* O interstitial defect in the vicinity of the monoclinic HfO2(001)/a-SiO2 interface, 5.1 Å into the monoclinic HfO2 from interface 2, bonded to 3 Hf + 1 O at charge +2, bonded to 3 Hf at charge -2: r²SCAN (remark: one site in one model; shallow levels aren't counted; the defect moves or rebonds away from this site) favoured charge state with the Fermi level at the valence band edge of monoclinic HfO2 2 e, thermodynamically stable charge q with E_F at E_C of monoclinic HfO2 -2 e